Computed values

- TiZrHfBa₃O₉ in P3m1, No. 156, -1% biaxial strain in the (0001) plane: LAK calculated E_g^dir 3.489 eV
- ordered AlP₀.₈Sb₀.₂ in I4̄m2, No. 119: vdW-DF3-opt2 calculated E_g^dir 0.969 eV